Computed values

Within r²SCAN+rVV10, a two-layer NiCl2O8 slab is found to have a work of separation of 0.187 J/m², a shear stiffness of 58.1 GPa/nm and a gap between the layers' outermost nuclei of 0.763 Å.

Within r²SCAN+rVV10, a Re(0001) coating on Sc2O3(110) (remark: this method failed a lab check: a work of adhesion's change between two substrates) is found to have a work of separation of 1.53 J/m², a work of adhesion (at most twice the metal's surface energy) of 1.53 J/m² and a contact angle of 121 degrees.